{"formula": "Ca3PdGa3Ge2", "sg": "P31m", "case": "Ge-site Sn (Sn(Ge)), 1-in-6 replacement", "xc": "PBEsol", "N(E) within ~0.4 eV of E_F [states/eV per atom]": 0.352}
{"formula": "LaAg2Zn", "sg": "R-3m", "case": "neutral Zn-on-La antisite, 32-atom cell", "xc": "r2SCAN", "N(E) within ~0.4 eV of E_F [states/eV per atom]": 0.563}